DFT results

[TASK] tetragonal perovskite strontium zirconate (remark: doubtful): harmonic mean of the directional hole effective masses = 2.541 m₀
[r2SCAN+D4] Cu2InAlO4 in P2/m, -0.5% (100) biaxial strain: harmonic mean of the directional hole effective masses = 1.173 m₀
[r2SCAN] CsGeS3 in P-1 (remark: doubtful): harmonic mean of the directional hole effective masses = 2.250 m₀
[GFN1-xTB (tight binding)] Cu4Cl2IBr in I-4: harmonic mean of the directional hole effective masses = 1.860 m₀, G_Hill = 13.78 GPa, E_Hill = 38.14 GPa, elastic constant C11 = 64.59 GPa, elastic constant C12 = 48.51 GPa